[DFT-r2SCAN] Ge4TeO11 (P-1): V/N = 9.7 Å3/atom